DFT results

LuAu5 in F-43m was studied in HSE06 (remark: without LO-TO splitting), where its top zone-centre optical mode equals 232 cm⁻¹.

Within PET-MAD-S 1.6 (machine-learned potential), Na2CaZnF6 in Fm-3m (remark: without LO-TO splitting) is found to have a top zone-centre optical mode of 542 cm⁻¹.

Within PBEsol, Si3GeSn2 in I-4m2 (+1% biaxial strain in the (001) plane) (remark: without LO-TO splitting) is found to have a top zone-centre optical mode of 357 cm⁻¹.

Within r²SCAN, NiCo3AgNb in R3m (biaxial ε∥ = -0.75%, (0001) plane) (remark: without LO-TO splitting) is found to have a top zone-centre optical mode of 387 cm⁻¹.

Be2Cd2SeTe3 in Fmm2 was studied in r²SCAN (remark: without LO-TO splitting), where its top zone-centre optical mode equals 455 cm⁻¹.

cubic perovskite MoBaO3 was studied in SG4 (remark: without LO-TO splitting), where its top zone-centre optical mode equals 560 cm⁻¹.

Within PBEsol, AlPdRuMn in F-43m (remark: not the ground state; without LO-TO splitting) is found to have a top zone-centre optical mode of 301 cm⁻¹.

Within LDA, SnPb3O6 in R-3 (remark: without LO-TO splitting) is found to have a top zone-centre optical mode of 646 cm⁻¹.